r2SCAN run on 4H-SiC (P63mc), Sn on C's site, on the 2b site with 4 Si neighbours at a mean 1.88 Å (remark: this charge state isn't settled) finished: Sn–Si nearest-neighbour bond length for charge +3 = 2.32 Å, off-center distance of the Sn dopant, charge state +3 = 0.06 Å, Sn–Si nearest-neighbour bond length for charge +2 = 2.30 Å, off-center distance of the Sn dopant, charge state +2 = 0.05 Å
r2SCAN run on V_O + NH near the interface of a-SiO₂ on a-InGaZnO₄ (model no. 2), 2.3 Å into the amorphous InGaZnO4 from interface 1 (remark: one site in one model; the glass itself may hold the carrier; the passivant doesn't stay bonded at the defect; includes a wider rearrangement of the stack; an unsure charge correction; the same calculation in HSE06 missed its lab check) finished: Fermi level above the amorphous InGaZnO₄ VBM at which charge states +4 and +3 have equal formation energy = 0.12 eV, Fermi level above the amorphous InGaZnO₄ VBM at which charge states +3 and +2 have equal formation energy = 0.62 eV
ωB97M-V//r²SCAN+rVV10 run on methylated a-SiO₂ slab modeling SiOCH, bearing 2.8 Si-CH₃ groups and 1.4 OH groups per nm², reaction OH* + CF3C2H4SH → C3H4F3S* + H2O, 1.45 nm² cell (remark: r2SCAN+rVV10 missed its lab check on barriers; one patch of a glass that a learned potential made; the slab may have a lower form) finished: Ea from the adsorbed state = 1.82 eV, transition-state energy relative to the separated reactants = 1.07 eV
r2SCAN run on hafnium(III) nitride (Fm3̄m), oxygen at an interstitial site, most stable site, O next to 4 Hf and 4 N (remark: rough, from a coarse k-mesh) finished: relaxation volume = 11.5 Å3
r²SCAN+rVV10 run on H-terminated Si(111) (one H per surface Si atom), etch step (*Si)GeH2F + HF(g) + H2O(g) → *SiH + GeH2F2(g) + H2O(g) (HF breaking the last Ge-Si back bond, with H2O as the proton's relay), 1.15 nm² cell (remark: its k-points omit Γ, so the gap may be too wide) finished: E_HOMO (slab, before reaction, vs. vacuum) = -5.24 eV, energy of the lowest unoccupied state of the initial slab, referenced to vacuum = -3.81 eV, E_HOMO of the reacted slab (E_vac = 0, any gas product removed) = -5.05 eV
r2SCAN run on a-In–Ga–Zn–O with cation ratio In:Ga:Zn = 5:1:3, In atom (bonded to 6 O; 3.84 Å from the defect) at an O vacancy holding one H (charge -1; as H on metal; the missing O was bonded to 1 Ga and 2 Zn; nearest metals In at 1.6 Å, In at 1.8 Å, Zn at 1.9 Å, Zn at 3.5 Å and In at 3.6 Å) (remark: not checked against measurements; a learned potential made the glass; it may ionize in a larger cell; metals trap two of the electrons, and in HSE06 such forms are almost never as stable as charge +1; without the cell's charged background, about 0.2 eV higher per unit of positive charge; with the core hole its sign may differ) finished: initial-state In 1s core-level shift (CLS) from the mean In binding energy in the defect-free film = -0.04 eV, change in the atom's initial-state In 1s binding energy on introducing the defect = 0.04 eV
r2SCAN run on IGZO (R3m), aluminum substituting for indium, ordered model, neutral finished: Al off-site displacement Δr = 0.01 Å
optB88-vdW//rev-vdW-DF2 run on the reaction SiH2(CH3)2* → SiH2CH3* + CH3* on Mo(110) (remark: not checked against measurements) finished: surface reaction energy ΔE, each adsorbate in its own cell = -0.48 eV